{"compound": "monoclinic Sr2CaWO6", "system": "H_i defect", "method": "r²SCAN with HSE06 band edges", "remark": "further charges may be stable", "transition level above valence band (+1/0) [eV]": 3.79, "transition level below conduction band (+1/0) [eV]": 0.83}
{"compound": "BaHfN2", "space_group": "P4/nmm", "system": "interstitial N", "method": "r²SCAN with HSE06 band edges", "remark": "further charges may be stable", "unpaired electrons (charge +1)": 2, "unpaired electrons (charge 0)": 1, "unpaired electrons (charge -1)": 0.00}
{"compound": "AgP15", "space_group": "P-1", "system": "Si on P's site, site 2i at 0.37 0.55 0.63", "method": "r²SCAN+rVV10 with HSE06 band edges", "unpaired electrons (charge 0)": 1, "unpaired electrons (charge -1)": 0.00}
{"compound": "Al4Sb3As", "space_group": "P-43m, #215", "system": "C_As defect, under the most favorable growth conditions for the defect", "method": "r²SCAN+rVV10 with HSE06 band edges", "formation energy with Fermi level in mid gap [eV]": 1.40}
{"compound": "TiO2-II", "system": "Al_Ti defect", "method": "hybrid DFT (HSE06)", "transition level above valence band (+1/0) [eV]": 0.67, "transition level below conduction band (+1/0) [eV]": 3.52, "transition level above valence band (0/-1) [eV]": 0.83, "transition level below conduction band (0/-1) [eV]": 3.37}
{"compound": "Na2SiO2(OH)2·4H2O", "space_group": "P-1, #2", "system": "Pm_Na defect, on the 2i (0.13, 0.31, 0.16) site", "method": "r²SCAN+rVV10 with HSE06 band edges", "remark": "further charges may be stable; 4f levels left out", "transition level above valence band (+2/0) [eV]": 3.80, "transition level below conduction band (+2/0) [eV]": 2.61}
{"compound": "PtSi3As2", "space_group": "P1, #1", "system": "V_Si defect, lattice site 1a (0.19 0.75 0.84), growth environment most favourable for its incorporation", "method": "r²SCAN with HSE06 band edges", "remark": "further charges may be stable", "formation energy with Fermi level at valence band top (charge +1) [eV]": 2.16, "formation energy with Fermi level at valence band top (charge -1) [eV]": 2.31, "formation energy with Fermi level at valence band top (charge -2) [eV]": 2.93, "formation energy with Fermi level at valence band top (charge -3) [eV]": 4.12}
{"compound": "γ-Ge3N4(111) slab", "system": "half a layer of Ge termination above Ge and 4 N, from the bulk band edges", "method": "hybrid DFT (HSE06)", "ionization energy [eV]": 6.49}
{"compound": "cubic RbNiF3", "space_group": "Pm-3m", "system": "(210) surface, ending in half a plane of RbF over NiF2, from the bulk band edges", "method": "r²SCAN+U", "ionization energy [eV]": 6.70}
{"compound": "Ba2AgSi3", "space_group": "Fddd, #70", "system": "N_Si defect, on the 16f position with (x, y, z) = (0.12, 0.47, 0.12)", "method": "hybrid DFT (HSE06)", "transition level above valence band (+1/0) [eV]": 0.16, "transition level below conduction band (+1/0) [eV]": 0.01}
{"compound": "TmRuB2(100) slab", "space_group": "Pnma, #62", "system": "Ru termination above 2 B", "method": "DFT (r2SCAN)", "work function [eV]": 4.20}
{"compound": "TaNb4C5(011) slab", "space_group": "Immm, #71", "system": "half a layer of Nb termination above C, Nb, C, Nb, C and Nb", "method": "DFT (r2SCAN)", "work function [eV]": 3.05}